First-principles data

When a Mg–N defect pair (Mg(Al)–N(O)) in rhombohedral perovskite LaAlO3 is calculated with r2SCAN (remark: Mg_Al–N_O(+1) is lower with its parts further apart; Mg_Al–N_O(0) is lower with its parts further apart), the metastable trap level Et − Ev (1+/0) is 0.62 eV. When a Hf–vacancy defect pair (Hf(Al)–V(O)) in theta-Al2O3 in C2/m, monoclinic is calculated with HSE06 (remark: Hf_Al–v_O(+3) is lower with its parts further apart; Hf_Al–v_O(+2) is lower with its parts further apart), the metastable trap level Et − Ev (3+/2+) is 2.94 eV and the metastable trap depth Ec − Et (3+/2+) is 3.64 eV.